A surface O atom (bonded to Si, and to C of the adsorbate; 1.1 Å below the adsorbate-free surface's top heavy atom) beside reacted MeCHO (inserted into a surface Si-O bond) on amorphous SiO2 with 4.1 F per nm² (coverage 0.69 per nm²) was studied in r2SCAN+rVV10 (remark: one small patch, and a learned potential made the glass; the surface is metastable, as it has a lower form; other products may be lower), where its O–Si bond length equals 1.60 Å and its O(surface)-C(adsorbate) bond distance equals 1.41 Å.